Computed values

| formula | space group | case | theory | remark | result |
|---|---|---|---|---|---|
| ZnAl5S8 | F-43m | Cl substituting for S (next to 3 Al and 1 Zn), 1 in 32 | DFT-r2SCAN | - | length of lattice vector a 10.04 angstrom; mean distance between the dopant and its 4 nearest neighbours 2.719 angstrom; relative change in volume per atom 0.754 % |
| In₂Al₂P₃As | No. 156 | Va_Al⁰ defect (next to 1 As and 3 P), supercell of 32 atoms | DFT-r2SCAN | doubtful: the moment doesn't fit the electron count, so bands are partly filled on this k-mesh | calculated largest energy gap near the Fermi level 1.013 eV; calculated gap between the highest occupied and lowest unoccupied levels 0.000 eV |
| Sr₃Cu₃Zn₈ | No. 71 | - | HISS | - | electronic density of states near the Fermi level (within about 0.4 eV) 0.356 states/eV per atom |
| Mg₅La₄Y | No. 123 | (110) slab, 11.0 Å slab | PET-OMat-S (machine-learned potential) | - | surface formation energy 0.69 J m-2 |
| Mn₂Fe₄Ni | No. 166 | (10-11) slab, 10.5 Å slab | MEAM (force field) | - | surface formation energy 1.99 J m-2 |
| Ni₂InSn | No. 25 | - | HSEsol | - | electronic density of states near the Fermi level (within about 0.4 eV) 0.353 states/eV per atom |
| Cs2TeI4 | I4/mmm | Bi substituting for Te, 1 in 4 | r2SCAN+D3(BJ) | doubtful: it includes the strain energy of another functional's geometry | energy of substitution -0.45 eV |
| NbPtGe | No. 62 | (010) slab, 7.9 Å slab | r2SCAN+SOC | - | surface formation energy 2.01 J m-2 |
| VGaO3 | P63/mmc | In substituting for Ga, 1 in 8 | r2SCAN0 | doubtful | calculated largest energy gap near the Fermi level 3.318 eV; calculated gap between the highest occupied and lowest unoccupied levels 3.318 eV |
| AuCu3 | Pmmm | - | vdW-DF2 | - | electronic density of states near the Fermi level (within about 0.4 eV) 0.285 states/eV per atom |
| Fe₃Co₂Ni₅ | No. 10 | - | DFT-PBEsol | - | electronic density of states near the Fermi level (within about 0.4 eV) 0.926 states/eV per atom; degree of spin polarisation around EF -54.38 %; highest spin magnetic moment among all atomic sites 2.596 μB |
| Ca₅As₄P₄ | No. 12 | Va_Ca⁰ defect (site 2 of 3), supercell size: 26 atoms, reference: pure elements | LAK | doubtful: it includes the strain energy of another functional's geometry | defect formation energy 4.64 eV |